Task: estimate the PET-MAD (a learned potential) result for a Σ19(116) grain boundary in Cu, second form, with C in hole 1.
Answer: mean segregation energy ΔE_seg per point defect -0.23 eV, GB energy 0.729 J/m^2 and grain-boundary free volume 0.285 angstrom

Q: What does r²SCAN give for a Σ11(113) grain boundary in copper with sulfur replacing the host atom at the small-volume site?
A: The mean segregation energy ΔE_seg per point defect is -0.246 eV and the grain-boundary free volume is 1.66 angstrom.

Q: What does r²SCAN give for the Ru (10-11) GB with C_i (site 3) + V_Ru (loose site) in a 2× cell?
A: The mean segregation energy ΔE_seg per point defect is -0.472 eV, the grain-boundary free volume is 0.712 angstrom and the specific GB resistivity γ is 0.6774 fΩ m².

Task: estimate the PET-MAD (a learned potential) result for a (11-24) grain boundary in Ru with S in hole 1 and S in hole 2 and S for its tight atom.
Answer: mean segregation energy ΔE_seg per point defect -1.20 eV, GB energy -0.0956 J/m^2 and grain-boundary free volume 1.22 angstrom

Task: estimate the PET-MAD (a learned potential) result for the Cu Σ5(210) GB with O inserted into cavity 1.
Answer: mean segregation energy ΔE_seg per point defect -0.972 eV, GB energy -0.12 J/m^2 and grain-boundary free volume 0.657 angstrom

Task: estimate the PET-MAD (a learned potential) result for the Mo Σ13(510) GB with two C interstitials (sites 1 and 3).
Answer: mean segregation energy ΔE_seg per point defect -1.40 eV, GB energy -0.0896 J/m^2 and grain-boundary free volume 0.426 angstrom